1. uncovered (0001) face of ruthenium, C atom (in C14H17Ru; bonded to H, 2 C and Ru, and to Ru of the surface; one of 2 alike) of the adsorbed product of the step Ru(EtCp)2 → C14H17Ru* + H* (Ru(EtCp)2 dissociates at a C-H bond of an ethyl's CH3), coverage 0.99 per nm²: PBEsol ΔSCF on r²SCAN+rVV10 geometries (remark: its lab check passed, but had no case like this; the product may have lower forms) C 1s core-level binding energy relative to E$_{F}$ (calibrated against one experimental peak) 285.14 eV
2. Zn-site-doped InGaZnO$_{4}$ (R3m, Al/(Al + Zn) = 4 at.%, N_Al = 4.9×10²⁰ cm⁻³), crystal with Ga and Zn in separate layers, periodic array of neutral dopants, at the undoped r2SCAN lattice, no spin-orbit coupling: TASK on r²SCAN geometries (remark: the same calculation in HSE06 missed its lab check) theoretical bandgap shift of the undoped host with the same number of added electrons and a uniform compensating background -0.011 eV, blue shift of the absorption edge of the undoped host at the same electron concentration in jellium 0.714 eV, optical mass m$_{opt}$ with the donors replaced by host atoms and jellium at the same free-electron count 0.367 m_e, unscreened plasma energy E$_{p}$ of the undoped host with an equal conduction-electron density on a uniform positive background 1.36 eV
3. the gas-phase dissociation SiFClBrI⁺ → SiClBrI + F⁺: ωB97M-V//ωB97X-D3(BJ) (remark: not checked against measurements) fragmentation energy at 0 K 13.90 eV
4. interstitial hydrogen near the interface of SiO$_{2}$ with Si$_{0.75}$Ge$_{0.25}$(110) pseudomorphically strained to Si, 0.1 Å into the Si0.75Ge0.25 from interface 2, bonded to 2 Si at charge +1, bonded to 1 Si at charge -1: HSE06 (remark: one site in one model; a metastable level; this method missed its lab check) thermodynamic charge transition level ε(0/-1) referenced to the Si$_{0.75}$Ge$_{0.25}$ valence band maximum 0.25 eV, depth of the (0/-1) level below the Si$_{0.75}$Ge$_{0.25}$ conduction band minimum 0.65 eV, ε(0/-1) − E$_{VBM}$, a-SiO$_{2}$ 4.11 eV, (0/-1) charge transition level below the CBM of amorphous SiO$_{2}$ 3.36 eV
5. polar o-ZrO$_{2}$ co-doped on the cation sublattice with Al (9.38%) and V (9.38%), stress-free, one quasi-random Zr26Al3V3O64 cell, single domain, axis 1 the long one and 3 along the polarization as counted from fluorite: r2SCAN (remark: not checked against measurements; the polar phase is strongly distorted; functionals disagree widely) piezoelectric coefficient e$_{33}$ -2.49 C/m2
6. amorphous Si3N4 with 4.3 NH2 and 4.3 NH per nm², RuO4 adsorbed on a full inhibitor layer of benzotriazole (bound by benzotriazole + NH2* → C6H4N3* + NH3; 3.4 per nm²), less one molecule per cell,, 1.16 nm² cell: transition-state theory on rev-vdW-DF2//r²SCAN+rVV10 (remark: not checked against measurements; one patch of a glass that a learned potential made; the slab has a lower form; with estimated vibrations) molecular desorption activation energy from the local Arrhenius slope at 250 °C 0.45 eV, log10[k$_{des}$,mol (s⁻¹)] at 150 °C 10.0, log10[k$_{des}$,mol (s⁻¹)] at 250 °C 11.0, log10[k$_{des}$,mol (s⁻¹)] at 350 °C 11.7
7. pair of neutral Al and Mn atoms in vacuum, lowest electronic state found, head-on collision, by centre-of-mass energy: scalar-relativistic PBE0 (remark: not checked against measurements) distance of closest approach at 1 eV 1.902 Å, distance of closest approach at 3 eV 1.701 Å, distance of closest approach at 10 eV 1.422 Å, distance of closest approach at 30 eV 1.161 Å, distance of closest approach at 100 eV 0.898 Å, distance of closest approach at 300 eV 0.657 Å
8. removal of NH$_{2}$ from gaseous SnH$_{2}$(NH$_{2}$)$_{2}$ to leave SnH$_{2}$(NH$_{2}$): B2GP-PLYP-D3(BJ)//ωB97X-D3(BJ) (remark: not checked against measurements) bond dissociation energy (BDE) at 0 K 3.11 eV
9. amorphous In-Ga-Zn oxide (In:Ga:Zn = 1:1:4), O atom (bonded to 2 In and 2 Zn; 3.27 Å from the defect) at an O vacancy (charge +2; the missing O was bonded to 2 In and 2 Zn; nearest metals Zn at 2.4 Å, In at 2.4 Å, In at 2.4 Å, Zn at 2.9 Å and Zn at 3.4 Å): r2SCAN (remark: such values missed their lab check; a learned potential made the glass) ¹⁷O quadrupolar coupling constant C_Q -2.97 MHz, EFG tensor asymmetry 0.42
10. a free-standing (101) film of 16 cation layers cut from polar orthorhombic (Pca21) HfO2, polar axis c, bare, faces named by its polarization as cut: r²SCAN+rVV10 (remark: not checked against measurements; the film left that phase as it relaxed, and what it became depends on the search; the phase may yet survive in DFT; a lower form may have been missed) layer-resolved ECoN, cation layer 1 from the positive (P+) polar surface 4.7, layer-resolved ECoN, cation layer 2 from the positive (P+) polar surface 5.8, layer-resolved ECoN, cation layer 3 from the positive (P+) polar surface 6.1, layer-resolved ECoN, cation layer 4 from the positive (P+) polar surface 6.0, layer-resolved ECoN, cation layer 5 from the positive (P+) polar surface 6.1, layer-resolved ECoN, cation layer 6 from the positive (P+) polar surface 6.3
11. SiCl$_{3}$OC(CH$_{3}$)(CHC(CH$_{3}$)(O))_ad → acac_ad + SiCl$_{3}$_ad on RhSi(011) (MnP prototype, Si termination, b < a < c), acac: acetylacetonate: harmonic transition-state theory on optB88-vdW//rev-vdW-DF2 (remark: the same calculation in rev-vdW-DF2 missed its lab check on barriers) log10 k$_{b}$ (s⁻¹ per site, unit coverages) at 300 °C -2.5, reactive sticking coefficient at 300 °C (log10) -0.7
12. orthorhombic Pt$_{2}$Ga (space group Pmma), r2SCAN structure, axes b < c < a: r2SCAN (ρ₀λ)_a, constant mean free path 59.4 ×10⁻¹⁶ Ω m², resistivity–mean free path product for transport along b, constant-λ approximation 40.8 ×10⁻¹⁶ Ω m², ρλ along the c axis at constant λ 80.9 ×10⁻¹⁶ Ω m², product of bulk resistivity and electron mean free path ρ$_{0λ}$ (constant λ, conductivity averaged over directions) 55.8 ×10⁻¹⁶ Ω m²